Computed values

| formula | space group | system | method | result |
|---|---|---|---|---|
| PtNiB2 | Pmn21 | constrained to the CoNiB2 lattice | vdW-DF3-opt1 | calculated band gap E_g 0.00 eV |
| Ca2Cu3Sb | R-3m | - | r2SCAN | ρ 5.654 g/cc; mean distance to the closest neighbouring atom 2.865 Å; lattice parameter along the a axis 5.385 Å; c-axis length 13.77 Å; average Cu-site bond length (12 nearest neighbors) 2.967 Å |